{"compound": "alpha-trisilicon tetranitride", "system": "biaxially strained by +0.5% in the (0001) plane", "method": "PBE", "remark": "doubtful", "hole effective mass mh* harmonically averaged over directions [m₀]": 1.397}